Within DFT (PBEsol), ordered Rb0.5Li0.5Au [P4/mmm, tetragonal] is found to have a near-Fermi-level density of states (DOS, window half-width ≈ 0.2 eV) of 0.208 states/eV per atom.

WP [P-6m2] was studied in optB88-vdW, where its near-Fermi-level density of states (DOS, window half-width ≈ 0.2 eV) equals 0.402 states/eV per atom, its average vF equals 6.501 10⁵ m/s, its modulus of rigidity (Hill average) equals 133.8 GPa, its Hill Young's modulus EH equals 336.2 GPa, its elastic tensor component C11 equals 352.8 GPa and its elastic tensor component C12 equals 132.3 GPa.

WC-type chromium monocarbide [P-6m2, hexagonal] (-3% biaxial (0001) strain at constant perpendicular cell length) was studied in PW91, where its near-Fermi-level density of states (DOS, window half-width ≈ 0.2 eV) equals 0.294 states/eV per atom, its average vF equals 4.013 10⁵ m/s, its energy difference ΔE with respect to the unstrained lattice equals 40.09 meV/atom and its ⟨σ∥⟩ (tension positive) equals -26.62 GPa.

Te [Pm-3m] (+2.25% shear strain between [100] and [001]) was studied in DFT-LDA, where its near-Fermi-level density of states (DOS, window half-width ≈ 0.2 eV) equals 0.536 states/eV per atom, its average vF equals 16.27 10⁵ m/s, its energy difference ΔE with respect to the unstrained lattice equals -0.027 meV/atom and its shear stress equals 0.041 GPa.

Within DFT (PBE), Ti2CO [P-6m2] is found to have a near-Fermi-level density of states (DOS, window half-width ≈ 0.2 eV) of 0.434 states/eV per atom and an average vF of 2.643 10⁵ m/s.

Within rev-vdW-DF2, Al2CuGeTe5 [P3m1, trigonal] (remark: doubtful) is found to have a near-Fermi-level density of states (DOS, window half-width ≈ 0.2 eV) of 0.428 states/eV per atom.

Within LAK, CN3V4 [Cmmm, orthorhombic] is found to have a near-Fermi-level density of states (DOS, window half-width ≈ 0.2 eV) of 0.728 states/eV per atom.

Within DFT-LDA, C2WZr [Pmm2, orthorhombic] (uniaxial strain ε = -3% along [001]) is found to have a near-Fermi-level density of states (DOS, window half-width ≈ 0.2 eV) of 0.699 states/eV per atom, an average vF of 3.189 10⁵ m/s, an energy difference ΔE with respect to the unstrained lattice of 12.60 meV/atom and a uniaxial stress (tension positive) of -12.18 GPa.

GePt2 [P6_3/mmc, hexagonal] (lattice parameters set to Ni2Ge values) was studied in DFT (PBEsol), where its near-Fermi-level density of states (DOS, window half-width ≈ 0.2 eV) equals 0.397 states/eV per atom.

Within DFT (PBE), hcp Tc [P63/mmc] is found to have a near-Fermi-level density of states (DOS, window half-width ≈ 0.2 eV) of 1.027 states/eV per atom and an average vF of 4.883 10⁵ m/s.

Within GFN1-xTB (tight binding), ordered Ge2.5Si0.5C [R3m, rhombohedral] (biaxially strained by +1% in the (0001) plane) is found to have a near-Fermi-level density of states (DOS, window half-width ≈ 0.2 eV) of 0.086 states/eV per atom, an energy difference ΔE with respect to the unstrained lattice of 1.975 meV/atom and a ⟨σ∥⟩ (tension positive) of 1.717 GPa.

S4SnW [P3m1, trigonal] (lattice parameters set to WSnSe4 values) was studied in rSCAN, where its near-Fermi-level density of states (DOS, window half-width ≈ 0.2 eV) equals 0.296 states/eV per atom.

Within PW91, Mg2Bi [Fm-3m] is found to have a near-Fermi-level density of states (DOS, window half-width ≈ 0.2 eV) of 0.710 states/eV per atom and an average vF of 6.856 10⁵ m/s.

GeVZn2 [P4/mmm, tetragonal] was studied in r2SCAN meta-GGA, where its near-Fermi-level density of states (DOS, window half-width ≈ 0.2 eV) equals 0.448 states/eV per atom, its average vF equals 4.845 10⁵ m/s, its spin polarisation of the electronic states near the Fermi level equals 32.81 % and its highest spin magnetic moment among all atomic sites equals 1.629 μ_B.

Ag2Au3In2Sn2 [Imm2, orthorhombic] (biaxially strained by -2.25% in the (100) plane) was studied in PW91, where its near-Fermi-level density of states (DOS, window half-width ≈ 0.2 eV) equals 0.361 states/eV per atom.

δ-tungsten mononitride [P-6m2, hexagonal] (uniaxial strain ε = +3.6% along [1-100]) was studied in r2SCAN meta-GGA, where its near-Fermi-level density of states (DOS, window half-width ≈ 0.2 eV) equals 0.506 states/eV per atom, its average vF equals 7.035 10⁵ m/s and its uniaxial stress (tension positive) equals 17.79 GPa.

Within DFT (PBE), SrMoO2S [P4/mmm] is found to have a near-Fermi-level density of states (DOS, window half-width ≈ 0.2 eV) of 0.497 states/eV per atom.

Within DFT-LDA, HgCdSb [F-43m] is found to have a near-Fermi-level density of states (DOS, window half-width ≈ 0.2 eV) of 0.526 states/eV per atom and an average vF of 8.799 10⁵ m/s.

Ag7Mg [P-6m2, hexagonal] (lattice parameters set to Li7Mg values) was studied in DFT (PBE), where its near-Fermi-level density of states (DOS, window half-width ≈ 0.2 eV) equals 0.339 states/eV per atom.

L10 PdZn was studied in DFT (PBE), where its near-Fermi-level density of states (DOS, window half-width ≈ 0.2 eV) equals 0.222 states/eV per atom, its average vF equals 10.54 10⁵ m/s, its unscreened plasma energy averaged over polarisation directions equals 7.038 eV, its intraband plasma frequency ωp (E ∥ ab) equals 6.042 eV, its bare c-axis plasma frequency ωp,c equals 8.695 eV and its directionally averaged resistivity–mean free path product equals 11.44 10⁻¹⁶ Ω m².

CoFe2 [Cmmm, orthorhombic] (lattice parameters set to CoAl2 values) was studied in DFT-LDA, where its near-Fermi-level density of states (DOS, window half-width ≈ 0.2 eV) equals 0.552 states/eV per atom, its spin polarisation of the electronic states near the Fermi level equals -27.86 % and its highest spin magnetic moment among all atomic sites equals 2.671 μ_B.

AlAsNSb [R3m, rhombohedral] was studied in DFT (PBEsol), where its near-Fermi-level density of states (DOS, window half-width ≈ 0.2 eV) equals 0.079 states/eV per atom.

Within rev-vdW-DF2, HfZrSe2Te2 [P-3m1] (+1.5% biaxial strain in the (0001) plane) is found to have a near-Fermi-level density of states (DOS, window half-width ≈ 0.2 eV) of 0.258 states/eV per atom, an energy difference ΔE with respect to the unstrained lattice of 4.299 meV/atom and a ⟨σ∥⟩ (tension positive) of 1.551 GPa.

Within PBE+D3(BJ), NbSbBr [R3m] is found to have a near-Fermi-level density of states (DOS, window half-width ≈ 0.2 eV) of 0.621 states/eV per atom and an average vF of 3.685 10⁵ m/s.